First-principles data

MS2 run on Sc3GaN3As (P3m1) (remark: doubtful: it includes the strain energy of another functional's geometry) finished: formation energy = -1.01 eV per atom
hybrid DFT (HSE06) run on BaPt3Cu2 (P6/mmm), +2.4% uniaxial strain along [0001] finished: density of states within about 0.2 eV of the Fermi level = 0.215 states/eV per atom, energy relative to the unstrained cell = 5.623 meV/atom, uniaxial stress, positive in tension = 4.214 GPa